Computed values

We ran r²SCAN ΔSCF on r²SCAN+rVV10 geometries on an S atom (bonded to H and C, and to Hf of the surface) of intact adsorbed PhSH on a-HfO2 (6.7 OH/nm²) (coverage = 0.84/nm2) (remark: not checked against measurements; one small patch, and a learned potential made the glass) and found that its core-level S 2p3/2 binding-energy shift (relative to S bonded to H and C in gaseous PhSH) is -0.68 eV, its initial-state part of the S 2p3/2 shift (relative to S bonded to H and C in gaseous PhSH) is 0.62 eV and its final-state (screening) part of the S 2p3/2 shift (relative to S bonded to H and C in gaseous PhSH) is -1.30 eV.
We ran PBEsol ΔSCF on r²SCAN+rVV10 geometries on an S atom (in F3S; bonded to 3 F, and to Ru of the surface) of reacted SF6 (split into F3S (on Ru), 2 × F (on Al and Ru) and F (on Al)) on bare RuAl(110) surface (coverage = 1.00/nm2) (remark: not checked against measurements; other products may be lower) and found that its sulfur 2p3/2 core-electron binding energy shift (ΔCEBE) from S bonded to 6 F in gaseous SF6, after addition of the work function of the surface without adsorbate is -7.88 eV.
When an S atom (bonded to 3 Cu of the surface) of adsorbed atomic S on bare (111)-oriented copper surface (coverage = 1.14/nm2) is calculated with r²SCAN ΔSCF on r²SCAN+rVV10 geometries (remark: not checked against measurements), the sulfur 2p3/2 core-electron binding energy shift (ΔCEBE) from S bonded to 2 H in gaseous H2S, after addition of the work function of the surface without adsorbate is -4.70 eV, the initial-state (IS) shift of the S 2p3/2 core-electron binding energy from that of S attached to 2 H in gaseous H2S, corrected by adding the adsorbate-free surface's work function is 0.05 eV and the core-hole relaxation component of the sulfur 2p3/2 binding energy shift relative to S bonded to 2 H in an isolated H2S molecule, vacuum-aligned by adding the work function of the adsorbate-free slab is -4.75 eV.
When an S atom (bonded to 2 C) of intact adsorbed thiophene on clean (100) surface of silicon with p(2×2) ordering of buckled dimers (coverage = 0.85/nm2) is calculated with HSE06 ΔSCF on r²SCAN+rVV10 geometries (remark: not checked against measurements), the core-level S 2p3/2 binding-energy shift (relative to S bonded to 2 C in gaseous thiophene) is -2.45 eV.
We ran HSE06 ΔSCF on r²SCAN+rVV10 geometries on an S atom (bonded to O and Si of the surface) of adsorbed atomic S on α-cristobalite SiO2(101) with 4.9 single silanols per nm² (coverage 0.61 per nm²) (remark: not checked against measurements; at best metastable, as a reacted form is lower; a bond of the surface opens) and found that its S 2p3/2 binding energy shift relative to S bonded to 2 H in gas-phase H2S is -0.54 eV.
When an S atom (in a molecule with no bond to the surface; bonded to 3 F) of intact adsorbed SF4 on a-Al2O3 (7.2 OH/nm²) (coverage = 0.90/nm2) is calculated with PBEsol ΔSCF on r²SCAN+rVV10 geometries (remark: not checked against measurements; one small patch, and a learned potential made the glass; the surface is metastable, as it has a lower form; partly dissociated, with a bond stretched by over 18%; at best metastable, as a reacted form is lower; less sure, as electrons probably drifted into a level that the hole pulls down; a charge-transfer final state, so the main line may lie higher), the S 2p3/2 binding energy shift relative to S bonded to 4 F in gas-phase SF4 is -1.09 eV.
We ran r²SCAN ΔSCF on r²SCAN+rVV10 geometries on an S atom (in C2H5S; bonded to C, and to 3 Mo of the surface) of reacted EtSH (split into C2H5S (on Mo) and H (on Mo)) on Mo(110) surface with a 1/2 ML (2×1) oxygen overlayer in threefold sites (coverage = 0.89/nm2) (remark: not checked against measurements; other products may be lower) and found that its core-level S 2p3/2 binding-energy shift (relative to S bonded to H and C in gaseous EtSH, after adding the adsorbate-free surface's work function) is -1.86 eV, its initial-state part of the S 2p3/2 shift (relative to S bonded to H and C in gaseous EtSH, after adding the adsorbate-free surface's work function) is 1.78 eV and its final-state (screening) part of the S 2p3/2 shift (relative to S bonded to H and C in gaseous EtSH, after adding the adsorbate-free surface's work function) is -3.64 eV.
We ran r²SCAN ΔSCF on r²SCAN+rVV10 geometries on an S atom (in C2H5S; bonded to C, and to 3 Rh of the surface) of reacted EtSH (split into C2H5S (on Rh) and H (on Rh)) on bare (111)-oriented rhodium surface (coverage = 1.01/nm2) (remark: not checked against measurements; other products may be lower) and found that its core-level S 2p3/2 binding-energy shift (relative to S bonded to H and C in gaseous EtSH, after adding the adsorbate-free surface's work function) is -1.17 eV, its initial-state part of the S 2p3/2 shift (relative to S bonded to H and C in gaseous EtSH, after adding the adsorbate-free surface's work function) is 2.79 eV and its final-state (screening) part of the S 2p3/2 shift (relative to S bonded to H and C in gaseous EtSH, after adding the adsorbate-free surface's work function) is -3.96 eV.
When an S atom (in OS; bonded to O, and to Si and Ni of the surface) of reacted SOCl2 (split into OS (on Ni and Si) and 2 × Cl (on Si)) on bare NiSi(010), in the setting Pnma, whose b is the shortest axis (coverage 0.89 per nm²) is calculated with r²SCAN ΔSCF on r²SCAN+rVV10 geometries (remark: not checked against measurements; the thin slab distorts; the surface is metastable, as it has a lower form; other products may be lower), the S 2p3/2 XPS chemical shift with respect to S bound to O and 2 Cl in gas-phase SOCl2, aligned to the vacuum level by adding the adsorbate-free surface's work function is -6.90 eV, the initial-state part of the S 2p3/2 shift (relative to S bonded to O and 2 Cl in gaseous SOCl2, after adding the adsorbate-free surface's work function) is -3.21 eV and the final-state (screening) part of the S 2p3/2 shift (relative to S bonded to O and 2 Cl in gaseous SOCl2, after adding the adsorbate-free surface's work function) is -3.69 eV.
When an S atom (in F3S; bonded to 3 F, and to Ru of the surface) of reacted SF6 (split into F3S (on Ru) and 3 × F (on Ru)) on bare Ru(0001) (coverage 0.99 per nm²) is calculated with r²SCAN ΔSCF on r²SCAN+rVV10 geometries (remark: not checked against measurements; other products may be lower), the sulfur 2p3/2 core-electron binding energy shift (ΔCEBE) from S bonded to 6 F in gaseous SF6, after addition of the work function of the surface without adsorbate is -7.86 eV, the initial-state (IS) shift of the S 2p3/2 core-electron binding energy from that of S attached to 6 F in gaseous SF6, corrected by adding the adsorbate-free surface's work function is -3.60 eV and the core-hole relaxation component of the sulfur 2p3/2 binding energy shift relative to S bonded to 6 F in an isolated SF6 molecule, vacuum-aligned by adding the work function of the adsorbate-free slab is -4.26 eV.
When an S atom (bonded to H and C, and to Al of the surface) of intact adsorbed EtSH on bare (111)-oriented aluminum surface (coverage = 0.91/nm2) is calculated with PBEsol ΔSCF on r²SCAN+rVV10 geometries (remark: not checked against measurements), the core-level S 2p3/2 binding-energy shift (relative to S bonded to H and C in gaseous EtSH, after adding the adsorbate-free surface's work function) is -1.28 eV.
When an S atom (in C2H5S; bonded to C, and to 3 Co of the surface) of the adsorbed product of the step EtSH → SEt* + H* (EtSH dissociates at a bond to H) on bare (0001)-oriented cobalt surface (coverage = 1.19/nm2) is calculated with RPBE ΔSCF on r²SCAN+rVV10 geometries (remark: not checked against measurements; the product may have lower forms), the core-level S 2p3/2 binding-energy shift (relative to S bonded to H and C in gaseous EtSH, after adding the adsorbate-free surface's work function) is -2.17 eV.
When an S atom (in OS; bonded to O, and to 2 Ir of the surface) of reacted SOCl2 (split into OS (on Ir) and 2 × Cl (on Ir)) on bare (111)-oriented iridium surface (coverage = 0.98/nm2) is calculated with PBEsol ΔSCF on r²SCAN+rVV10 geometries (remark: not checked against measurements; other products may be lower), the S 2p3/2 XPS chemical shift with respect to S bound to O and 2 Cl in gas-phase SOCl2, aligned to the vacuum level by adding the adsorbate-free surface's work function is -5.06 eV.
We ran r²SCAN ΔSCF on r²SCAN+rVV10 geometries on an S atom (bonded to 2 H, and to Ti of the surface) of intact adsorbed H2S on clean C54 TiSi2(001) surface (coverage = 0.64/nm2) (remark: not checked against measurements; the thin slab distorts; the surface is metastable, as it has a lower form; at best metastable, as a reacted form is lower) and found that its sulfur 2p3/2 core-electron binding energy shift (ΔCEBE) from S bonded to 2 H in gaseous H2S, after addition of the work function of the surface without adsorbate is -2.10 eV, its initial-state (IS) shift of the S 2p3/2 core-electron binding energy from that of S attached to 2 H in gaseous H2S, corrected by adding the adsorbate-free surface's work function is 1.28 eV and its core-hole relaxation component of the sulfur 2p3/2 binding energy shift relative to S bonded to 2 H in an isolated H2S molecule, vacuum-aligned by adding the work function of the adsorbate-free slab is -3.38 eV.
We ran PBEsol ΔSCF on r²SCAN+rVV10 geometries on an S atom (bonded to H and C, and to Ti of the surface) of intact adsorbed EtSH on hydroxylated anatase TiO2(001) at a terminal OH coverage of 4.7 nm⁻² (coverage = 0.78/nm2) (remark: not checked against measurements; the real surface's full reconstruction is left out) and found that its ΔBE(S 2p3/2) vs. S bonded to H and C in EtSH(g) is -0.29 eV.
We ran RPBE ΔSCF on r²SCAN+rVV10 geometries on an S atom (in C4H9S; bonded to C, and to 3 W of the surface) of reacted BuSH (split into C4H9S (on W) and H (on W)) on bare (110)-oriented tungsten surface (coverage = 0.88/nm2) (remark: not checked against measurements; other products may be lower) and found that its core-level S 2p3/2 binding-energy shift (relative to S bonded to H and C in gaseous BuSH, after adding the adsorbate-free surface's work function) is -1.34 eV.
When an S atom (in CH3O3S; bonded to 3 O and C) of the adsorbed product of the step OH* + MeSO3H → O3SMe* + H2O on hydroxylated hexagonal La2O3(0001) (10.0 OH/nm²) (coverage = 0.83/nm2) is calculated with r²SCAN ΔSCF on r²SCAN+rVV10 geometries (remark: not checked against measurements; one of several forms of this termination; the surface is metastable, as it has a lower form; the product may have lower forms; a little less sure, as it converged slowly), the S 2p3/2 core-level shift relative to S bonded to 3 O and C in gas-phase MeSO3H is -2.30 eV and the final-state (screening) part of the S 2p3/2 shift (relative to S bonded to 3 O and C in gaseous MeSO3H) is -1.39 eV.
We ran r²SCAN ΔSCF on r²SCAN+rVV10 geometries on an S atom (bonded to 2 H, and to Ga of the surface; donating an H bond to O) of intact adsorbed H2S on pristine surface of amorphous InGaZnO4 (coverage = 0.86/nm2) (remark: not checked against measurements; one small patch, and a learned potential made the glass; at best metastable, as a reacted form is lower) and found that its S 2p3/2 binding energy shift relative to S bonded to 2 H in gas-phase H2S is -0.59 eV, its initial-state component of the S 2p3/2 binding energy shift with respect to S coordinated by 2 H atoms in gaseous H2S is 1.52 eV and its S 2p3/2 final-state shift (screening part only) vs. S bonded to 2 H in H2S(g) is -2.11 eV.
We ran r²SCAN ΔSCF on r²SCAN+rVV10 geometries on an S atom (in C2H5S; bonded to C, and to Zn of the surface; accepting an H bond from O) of reacted EtSH (split into C2H5S (on Zn) and H (on O)) on hydroxylated wurtzite ZnO(0001) (5.6 bridging OH/nm²) (coverage = 0.92/nm2) (remark: not checked against measurements; the slab has an unscreened polarization field; other products may be lower) and found that its ΔBE(S 2p3/2) vs. S bonded to H and C in EtSH(g) is -4.15 eV, its initial-state part of the S 2p3/2 shift (relative to S bonded to H and C in gaseous EtSH) is -1.99 eV and its final-state (screening) part of the S 2p3/2 shift (relative to S bonded to H and C in gaseous EtSH) is -2.16 eV.
We ran PBEsol ΔSCF on r²SCAN+rVV10 geometries on an S atom (bonded to 2 H, and to Ti of the surface) of intact adsorbed H2S on bare TiN(100) surface (coverage = 0.86/nm2) (remark: not checked against measurements) and found that its sulfur 2p3/2 core-electron binding energy shift (ΔCEBE) from S bonded to 2 H in gaseous H2S, after addition of the work function of the surface without adsorbate is -2.73 eV.